Computed values

We ran r²SCAN on Nb5P4 in I4/m, No. 87 and found that its electric field gradient Vzz at P is -2.16 ×10²¹ V/m² and its electric field gradient asymmetry η at the phosphorus nucleus is 0.23. When SnZn2Y2 in Cmmm, No. 65 is calculated with r²SCAN, the electric field gradient Vzz at Sn is -14.2 ×10²¹ V/m² and the electric field gradient asymmetry η at the tin nucleus is 0.69.